First-principles data

clean In0.5Ga0.5As(110), O atom (bonded to 2 O) of intact adsorbed O3, at a coverage of 0.69/nm²
functional: r²SCAN ΔSCF on r²SCAN+rVV10 geometries
remark: not checked against measurements; the alloy is an ordered stand-in; at best metastable, as a reacted form is lower
initial-state part of the O 1s shift (relative to O bonded to 2 O in gaseous O3): -5.10 eV

MoP (P-6m2), Re migration by the vacancy mechanism, on Mo's site, paired with a vacancy of Mo, rich limits set by the pure elements or spontaneous vacancies, ignoring other compounds
functional: PBEsol on r²SCAN geometries
remark: the same calculation in r2SCAN missed its lab check; diffusion in real samples may be far faster
diffusion activation energy at the equilibrium vacancy concentration under Mo-rich conditions: 6.40 eV
diffusion activation energy at the equilibrium vacancy concentration under P-rich conditions: 4.88 eV

clean m-ZrO2(-111), C atom (bonded to 3 H and C; one of 3 alike) of intact adsorbed dicobalt hexacarbonyl tert-butylacetylene, at a coverage of 0.75/nm²
functional: HSE06 ΔSCF on r²SCAN+rVV10 geometries
remark: not checked against measurements; at best metastable, as a reacted form is lower
core-level C 1s binding-energy shift (relative to C bonded to 3 H and C in gaseous CCTBA): -1.09 eV

zinc-blende Ge0.5Si0.5 (F-43m, no. 216), interstitial Pt, ordered structure, neutral charge state
functional: PBEsol (partly with r²SCAN force constants) + T-matrix and Boltzmann transport
remark: the same calculation in r2SCAN missed its lab check; may not be converged in the phonon mesh; from a small supercell, whose images affect the defect strongly; the real, disordered material conducts heat much less well; rough, as an atom is too loosely held to be harmonic
phonon thermal conductivity at 300 K and a defect density of 1 × 10¹⁷ cm⁻³: 107 W/m-K
lattice thermal conductivity at 300 K for a defect concentration of 1 × 10¹⁸ cm⁻³: 94.7 W/m-K
phonon thermal conductivity at 300 K and a defect density of 1 × 10¹⁹ cm⁻³: 64.4 W/m-K
lattice thermal conductivity (LTC) with 1 × 10^20 defects/cm^3 at T = 300 K: 26.2 W/m-K

O_i point defect near the interface of a-Al2O3 on a-SiO2, a-Al2O3, 2.0 Å from interface 1, neighbours 1 Al + 1 O at q = +1, 3 Al at q = -2, E_F = VBM of a-Al2O3, μ from the O2 molecule
functional: HSE06
remark: one site in one model; includes a wider rearrangement of the stack; not converged with the cell's size; not checked against measurements
E_form(q = 0): 0.59 eV

a-SiO2 capped with 2.1 trimethylsiloxy and 2.1 OH groups per nm², C atom (in C6H10; bonded to 2 C, and to C of the surface) of reacted 3-hexyne (turned into C7H13 (with CH3 from the slab, on Si)), at a coverage of 0.69/nm²
functional: r²SCAN ΔSCF on r²SCAN+rVV10 geometries
remark: its lab check passed, but had no case like this; one small patch, and a learned potential made the glass; the surface is metastable, as it has a lower form; other products may be lower
C 1s binding energy (referenced to the vacuum level of the adsorbate-free surface, calibrated to one measured line): 289.23 eV

Ga1 P1, Pd-for-Ga substitution, net magnetization 2 μB (q = +1), 3 μB (q = 0)
functional: HSE06
remark: the spin is unsure; such energies were too low in their lab check
vertical emission energy for radiative electron capture at charge state +1: 1.99 eV
optical ionization energy (vertical) for electron detrapping from charge 0: 2.21 eV
E_abs for hole photoemission to the valence band from q = +1 (vertical): 0.27 eV

fluorinated m-HfO2(-111) slab with F coverage of 18.3 nm⁻², recoil ejection of F from the surface, θ = 25° from the outward normal, φ random over open azimuths, highest atom F bound to the surface by 1 F-Hf bond, E_R = 8.179 eV, 1.31 nm² cell, T = 0 K, one trajectory
functional: r²SCAN molecular dynamics
instantaneous restoring force experienced by F at time 7.25 fs: 3.77 eV/Å
instantaneous restoring force experienced by F at time 14.62 fs: 2.68 eV/Å
instantaneous restoring force experienced by F at time 23.4 fs: 1.74 eV/Å
instantaneous restoring force experienced by F at time 35.52 fs: 0.85 eV/Å
instantaneous restoring force experienced by F at time 47.24 fs: 0.44 eV/Å